Within r2SCAN+rVV10, a bilayer of BiTeCl (Te-Bi-Cl from the bottom) sliding from AbC AbC to AbC BcA stacking (sites lettered from the bottom, anions in capitals) (remark: not checked against measurements) is found to have a magnitude of ΔV across a lone BiTeCl layer on this lattice of 0.980 V, a change in the electrostatic potential discontinuity, top-side minus bottom-side vacuum of 59.4 mV, a 2D ferroelectric polarization (half the magnitude of the out-of-plane dipole change per area on switching) of 0.263 pC/m, an Eb (AbC AbC) of 12.75 meV/Å^2, an energy barrier for sliding out of AbC AbC stacking of 20.77 meV per unit cell and a sliding barrier per area out of AbC AbC stacking of 1.330 meV/Å^2.